a vacuum-separated Hf$_{0.5}$Zr$_{0.5}$O$_2$ (111) slab containing 6 cation planes and constructed from the non-centrosymmetric orthorhombic structure (space group Pca2_1) (polar axis c, Hf and Zr in alternate planes, with 1 × (OH⁻ added on the positive face and H⁺ added on the negative face), doped with 2 Y for Hf and 1 O vacancy per 45 Å² cell, dopants in the outermost cation layer at the polarization's positive face) was studied in one-shot HSE06 on r2SCAN+rVV10 orbitals and geometries (remark: not checked against measurements; includes a lasting rearrangement of the host), where its solution energy (taking up bixbyite Y2O3 and giving off monoclinic HfO2) equals -0.895 eV per Y.